First-principles data

[r²SCAN] MnCd3O4 (Pmmm): volume = 12.5 Å³ per atom
[GGA-PBEsol] FeCo4Ge3 (P4/mmm): volume = 11.7 Å³ per atom
[GGA-PBEsol] TaMoB2 (Amm2): volume = 10.6 Å³ per atom
[GGA-PBEsol] RbIrS2 (R-3m): volume = 20.4 Å³ per atom